formula	symmetry	case	theory	remark	EA [eV]
RbLi₂AcBi₂ (112̄0)	P3̄m1	t_film = 4.9 Å	HSE03	-	2.35
Cs2MnCl6	Fm-3m	(110) surface, 14.3 Å film	vdW-DF2	-	5.69
copper zirconium sulfide (Cu<sub>4</sub>ZrS<sub>4</sub>)	I-42m, tetragonal	(001) surface plane, 21.4 Å thick film	DFT (LDA)	-	4.65
Na3Sr3Sb2Bi	-	(10-10) film, about 14 Å thick (on the ordered crystal's own axes), with Ca for the outermost Sr	DFT-HSE06	-	2.44
HgCdAsBr	Pmma, orthorhombic	ultrathin sheet, number of layers: 1	HISS+SOC	-	3.64
indium gallium telluride (InGaTe<sub>3</sub>)	Cc, monoclinic	(010) surface plane, 6.4 Å thick film	DFT-PBEsol	-	4.63
Li2TeI6	R-3	sheet, 1 layer	HSE12s	-	4.13
copper manganese bismuth selenide (CuMnBiSe<sub>3</sub>)	P2<sub>1</sub>/m, monoclinic	(001) surface plane, 16.5 Å thick film	r²SCAN+rVV10	not the ground state	5.01
CuGeAsSe(11-20) slab	R3m, rhombohedral	7.9 Å thick film	r²SCAN+SOC	-	4.76
BaGeOsO<sub>6</sub>(11-20) slab	P312, trigonal	7.7 Å thick film	DFT-PBEsol	-	5.04
barium tungsten nitride (BaWN<sub>3</sub>)	C2/m, monoclinic	(010) surface plane, 5.8 Å thick film	DFT-PBEsol	-	1.96
yttrium selenide (Y<sub>2</sub>Se<sub>3</sub>)	Fddd, orthorhombic	(001) surface plane, 18.1 Å thick film	DFT-r2SCAN	-	3.54
AlFrPo<sub>2</sub>(001) slab	C2/c, monoclinic	12.3 Å thick film	HSE12	-	2.67
PtSSe	-	ultrathin sheet	mBEEF	doubtful	4.98
SrGeN<sub>2</sub>(001) slab	P2<sub>1</sub>/c, monoclinic	7.9 Å thick film	DFT-PBEsol	-	2.01
Ba<sub>2</sub>SiO<sub>2</sub>S<sub>2</sub>(010) slab	P2<sub>1</sub>/m, monoclinic	15.1 Å thick film	DFT-HSE06	-	1.66
BiSbSe<sub>3</sub>	Pmn2<sub>1</sub>, orthorhombic	ultrathin sheet, layer count 2	r²SCAN+D4	-	4.39
Hf<sub>2</sub>CN<sub>4</sub>(11-20) slab	P-3m1, trigonal	8.8 Å thick film	optB88-vdW	-	3.28
Zn<sub>2</sub>AgBO<sub>4</sub>(100) slab	I-42m, tetragonal	7.1 Å thick film	HSE03	-	5.35
CaTiO3	R-3	(10-11) surface, 8.7 Å film	DFT (LDA)	-	1.58
Cs3Cl2Br	P-3m1	(11-20) surface, 12.4 Å film	rMGGAC	-	0.50
calcium chromium nitride (Ca<sub>3</sub>CrN<sub>3</sub>)	Cmcm, orthorhombic	(001) surface plane, 12.5 Å thick film	r²SCAN+rVV10	doubtful	2.86
MgCdS2	Pna21	(010) surface, 8.1 Å film	HSE12	-	3.29
In3GaPAs3	P3m1	(11-20) surface, 6.3 Å film	DFT-PBEsol	-	4.36
Bi<sub>2</sub>Sb<sub>4</sub>STe<sub>8</sub>	Cm, monoclinic	ultrathin sheet, layer count 2	r²SCAN+rVV10	-	4.47
rubidium silver bismuth chloride (Rb<sub>2</sub>AgBiCl<sub>6</sub>)	I4/m, tetragonal	(100) surface plane, 11.0 Å thick film	r²SCAN+D3(BJ)-ATM	-	3.80
magnesium silver phosphide (MgAgP)	F-43m, cubic	(110) surface plane, 4.3 Å thick film	TASK	-	2.45
CuPt-ordered In<sub>2</sub>PAs(11-20) slab	-	4.2 Å thick film	DFT-r2SCAN	-	3.49
strontium bismuth iodide (Sr<sub>2</sub>BiI)	-	slab model of the (11-20) surface, film thickness ~10 Å, plane indexed on the ordered lattice, As replacing the outermost Bi atoms	DFT-PBEsol	-	2.43
La<sub>3</sub>NPSb(010) slab	P2<sub>1</sub>/m, monoclinic	12.9 Å thick film	DFT-HSE06	-	2.40
lead cadmium tin telluride (PbCdSnTe<sub>3</sub>)	Imm2, orthorhombic	(100) surface plane, 4.4 Å thick film	DFT-PBEsol	-	3.72
TiSe2	P-3c1	sheet, 1 layer	HSE06+D3(BJ)	-	5.16